First-principles data

Within PBEsol, the band of the Si-N stretch of NH bonded to Hf and Si (mixed with the motion of the slab's own bonds; one mode per cell) at the reacting site after the step N-H* + HfCp(NMe2)3 → N-Hf(C5H5)(NMe2)2* + HNMe2 on (0001)-oriented β-Si₃N₄ with 6.0 NH₂ and 6.0 NH surface species per nm² (1.5 nm² per periodic cell) (remark: such values missed their lab check in r2SCAN+rVV10; the product may have lower forms) is found to have a harmonic wavenumber of 868 1/cm.
Within RPBE at r²SCAN's lattice, an interstitial H atom adjacent to Mg at the Si position in 4H-SiC (P6₃mc) (4H polytype, charge 0, C1 but nearly Cs symmetry, local vibrational mode: the highest of 3, mainly a stretch of C-H) (remark: rough, as the stretch pulls hard on its neighbours) is found to have a harmonic vibrational frequency (96-site supercell, single k-point) of 2967 1/cm.
The band of the C-H stretch of CH3 bonded to N (one mode per cell) at the reacting site after the step Hf(NEtMe)4 → Hf(NEtMe)3* + NEtMe* on bare Si(100), with buckled dimers (p(2×2)) (1.2 nm² cell) was studied in r²SCAN+rVV10 (remark: the product may have lower forms), where its harmonic wavenumber equals 2990 1/cm, its band position with Morse anharmonic correction equals 2857 1/cm and its harmonic frequency ω of the deuterated analog (D for H) equals 2211 1/cm.
Within r²SCAN+rVV10, a gain peak (mostly the Ge-H stretch of GeH bonded to three Ge) in the infrared difference spectrum (after less before, reacting groups only, field normal to the surface, 20 cm-1 line width) of the step Ge-H* + MoO2Cl2 → Ge-MoO2Cl* + HCl on Ge(100)-(2×1), with one H on each dimer atom (1.3 nm² cell) (remark: the product may have lower forms) is found to have a harmonic wavenumber of 2089 1/cm.